DFT results

an extra Mn atom in fluorosilicate glass (SiOF) with 7% F, charge 0, mean over cells' lowest sites by DFT-r2SCAN (remark: this method missed its lab check; the glass is a bond-switching model) → distance from Mn to its nearest atom 1.84 Å
additional manganese atom in the amorphous HfSiO<sub>4</sub> matrix, net charge +2, mean of per-cell minimum-energy sites by DFT-r2SCAN (remark: this method missed its lab check; a learned potential made the glass) → distance from Mn to its nearest atom 2.07 Å